Computed values

Ge (space group Fd-3m, No. 227), ordered alloy with Zn substituting for 1 of 16 Ge atoms, Ge15Zn (F-43m), uncharged cell, stretched in the [111] direction with all other strains free to relax by DFT (r2SCAN) => minimum Ge–Ge distance at maximum stress among atoms that are neighbors in the unstrained crystal 2.48 angstrom, length of the longest original Ge–Ge bond at the stress maximum 2.94 angstrom, smallest germanium–zinc separation at maximum stress between atoms that were neighbours at zero strain 2.62 angstrom, d_max(Ge–Zn) at peak stress over pairs that are neighbors at zero strain 2.62 angstrom